Simulation summary

| Formula | Case | Method | Remark | Hf 4f7/2 binding energy shift relative to the substrate peak [eV] | Initial-state Hf 4f7/2 chemical shift referenced to the substrate signal [eV] | Final-state relaxation term in BE(Hf 4f7/2) − BE(substrate Hf 4f7/2) [eV] |
|---|---|---|---|---|---|---|
| hydroxylated monoclinic HfO2(-111), with 2.3 terminal OH and 2.3 bridging OH per nm² | surface Hf atom (bonded to 6 O, and to Cl of the adsorbate; 1.9 Å below the adsorbate-free surface's top heavy atom; one of 2 alike) beside intact adsorbed WCl6, coverage 0.76 per nm² | r2SCAN ΔSCF on r2SCAN+rVV10 geometries | its lab check passed, but had no case like this; at best metastable, as a reacted form is lower; a bond of the surface opens; less sure for a transition metal in a compound | 0.11 | 0.12 | -0.01 |